DFT results

formula; space group; system; theory; remark; result
adsorbate-free Co (0001) facet; -; "C atom (bonded to 3 H and C; 3.8 Å above the adsorbate-free surface's top heavy atom) of intact adsorbed AlEt3, adsorbate coverage of 1.19 per nm²"; r2SCAN ΔSCF on r2SCAN+rVV10 geometries; "not checked against measurements; partly dissociated, with a bond stretched by over 18%; at best metastable, as a reacted form is lower"; initial-state part of the C 1s shift (relative to C bonded to 3 H and C in gaseous AlEt3, after adding the adsorbate-free surface's work function) 0.85 eV
Ca-doped layered hexagonal ZnS (8.33% of cation sites, layers held flat); -; fully relaxed Zn₄₄Ca₄S₄₈ supercell, one special quasi-random structure; r2SCAN+rVV10; not checked against measurements; "a lattice parameter 3.998 Å; c-axis length 5.808 Å"
a-In–Ga–Zn–O with cation ratio In:Ga:Zn = 10:1:1; -; "O atom (bonded to 3 In; to 2 In and 1 Ga without the defect; 3.82 Å from the defect) at interstitial H (charge +1; as a hydroxyl; nearest metals In at 2.5 Å, In at 2.6 Å, In at 2.6 Å, In at 2.8 Å and In at 3.1 Å)"; HSE06 on r2SCAN geometries; "such values missed their lab check; a learned potential made the glass; includes a lasting rearrangement of the glass"; ¹⁷O C_Q -5.49 MHz
OSG network (SiCOH) of composition Si₃₀C₁₀O₅₅H₃₀ with a third as many CH3 groups as silicon atoms; -; reaction Si-CH3 + HBr → Si-Br + CH4 of one molecule with one Si-CH3 bond, averaged over 3 representative bonds; r2SCAN+rVV10; "barely checked against measurements; the glass is a bond-switching model; probably about 0.2 eV too low, to judge by coupled cluster on molecules"; "energy of the transition state with respect to the separated reactants (free molecule and glass) 1.70 eV; activation energy relative to the molecule's lowest-energy state next to the bond 1.80 eV"
In-Zn-O in the amorphous phase (In:Zn at. ratio 1:3); -; "Zn atom (bonded to 3 O; to 4 O without the defect; 3.04 Å from the defect) at interstitial H (charge -1; as a hydroxyl; nearest metals Zn at 2.4 Å, Zn at 2.9 Å, In at 2.9 Å, Zn at 2.9 Å and In at 3.0 Å)"; DFT-r2SCAN; "such values missed their lab check; a learned potential made the glass; it may ionize in a larger cell; metals trap two of the electrons, and in HSE06 such forms are almost never as stable as charge +1; includes a lasting rearrangement of the glass"; "⁶⁷Zn NQCC (C_Q) 52.3 MHz; quadrupole asymmetry parameter η 0.24"
antiferrodistortive SrTiO₃; -; Au(Ti), charge 0, spin 1/2, about C1 symmetry, nucleus: Au with 6 O at 1.98 to 2.15 Å, part of the defect and with the most spin; DFT-HSE06; "this charge is never the stable one; some of the distortion may be the host's own"; "net unpaired spin inside the atomic Voronoi polyhedron 0.429 electrons; p-orbital spin population in the atom's PAW sphere -0.010 electrons; d-orbital spin population in the atom's PAW sphere 0.428 electrons"
hydroxyl-covered (0001) face of alpha-Al₂O₃ with 15.3 bridged OH groups/nm²; -; "band of the symmetric Si-O stretch of O bonded to C and Si (the lower in wavenumber of 2 such; one mode per cell) at the reacting site after the step O-H* + SiPh(OMe)3 → O-SiPh(OMe)2* + MeOH, 1.4 nm² per periodic cell"; DFT-PBEsol; "such values missed their lab check in r2SCAN+rVV10; the product may have lower forms"; ω_harm 658 1/cm
the intermediate in the aqueous cleavage of the Ge-O bond of Ge(GeH3)2(OH)-OGeH3 (a cluster model of germanium's native oxide) by HF2⁻; -; "3 further explicit waters, etchant at 1 mol/L, associative path; at this point: adduct"; ωB97M-V/SMD//B3LYP-D4; -; "WBI(Ge–O_leaving) 0.44; IAO net charge q(Ge) of the central atom 0.92 e; leaving O atom charge (IAO) -0.82 e; Wiberg bond order (WBO) of the new germanium–fluorine bond 0.31"
subsurface interstitial P in stepped Rh(211); -; P coverage of 1.4 atoms/nm², most favorable site 2.15 to 4.3 Å beneath the surface; RPBE on rescaled rev-vdW-DF2 geometries; "the same calculation in rev-vdW-DF2 missed its lab check on pure metals; a host atom moved far off its site; metastable, as a structure with a displaced host atom lies lower"; "reaction energy ΔE for PH₃(g) → absorbed P + 3/2 H₂(g) (ΔE < 0 exothermic) 0.61 eV; energy referenced to phosphorus adsorbed on the surface 3.02 eV"
adsorbate-free Mo (110) facet; -; "I atom (in I3Ti; bonded to Ti, and to 3 Mo of the surface; one of 3 alike) of reacted TiI4 (split into I3Ti (on Mo) and I (on Mo)), adsorbate coverage of 0.89 per nm²"; r2SCAN+rVV10; other products may be lower; "iodine–titanium bond length 3.12 Å; minimum I–Mo bond distance to the substrate 2.87 Å; maximum I–Mo bond distance to the substrate 2.95 Å; z − z(top heavy atom of the adsorbate-free surface) 2.4 Å"
ZrB₂; P6/mmm; Clᵢ migration, along the slowest direction, in the (001) plane; r2SCAN + harmonic transition-state theory; "not checked against measurements; most of the impurity would be trapped at vacancies, so a measured diffusivity would be lower"; "base-10 logarithm of the diffusivity D (m²/s) at 100 °C -22.4; base-10 logarithm of the diffusivity D (m²/s) at 400 °C -15.5; base-10 logarithm of the diffusivity D (m²/s) at 800 °C -12.3; diffusion activation energy Q (from the slope of the Arrhenius plot at 400 °C) 1.15 eV; log10 of the diffusion pre-exponential factor D0 (m²/s) at 400 °C -7.0"
Si dangling bond back-bonded to two Si and one O near the Al₂O₃/Si(001) interface; -; 0.6 Å into the Si from interface 2, the lower (001) face of Si against Al2O3, total charge 0, reaction: Si-H → H in one of that atom's back bonds; HISS + transition-state theory with a kT/h prefactor; "one path at one site in one model; the same calculation in HSE06 missed its lab check"; "log₁₀ of the forward reaction rate (s⁻¹) including zero-point energy at 125 °C -15.5; log₁₀ of the forward reaction rate (s⁻¹) including zero-point energy at 400 °C -3.7"
gaseous Ru(OH)F5; -; -; ωB97M-V//ωB97X-D3(BJ); spin-contaminated; ground-state spin degeneracy 2S+1 3
Si; Fd3̄m; Tl on Si's site at the perfect screw dislocation, Burgers vector 1/2⟨110⟩, line along ⟨110⟩, core structure: glide set, reconstructed with a double period, one defect per 15.4 Å of line; DFT-r2SCAN; -; "shortest interatomic distance from Tl in the bulk crystal (charge state -1) 2.53 Å; Löwdin partial charge of Tl in the bulk for the -1 charge state -0.22 e"
baddeleyite-type HfO₂; -; Lu(Hf)-S(O), q = -1, 3-fold coordinated O site, host O–Hf bond lengths 2.04–2.14 Å; DFT-r2SCAN; "such values missed their lab check, which had only other elements; the frozen core may make Hf's shifts 10 to 20% too large"; "initial-state ΔBE(Hf 4f) vs. defect-free crystal (single atom at r = 2.7 Å from defect center) -0.28 eV; initial-state ΔBE(Hf 4f) vs. defect-free crystal (single atom at r = 2.8 Å from defect center) -0.30 eV; initial-state ΔBE(Hf 4f) vs. defect-free crystal (single atom at r = 4.0 Å from defect center) -0.11 eV"
Si₂N₂O; Cmc2₁; Cr(Si), charge 0, spin 1, about C1 symmetry, nucleus: Cr with 1 O at 1.73 Å and 3 N at 1.82 to 1.84 Å, part of the defect and with the most spin; PBEsol on HSE06 geometries; not checked against measurements; chromium-53 nuclear quadrupole coupling constant (NQCC) -4.12 MHz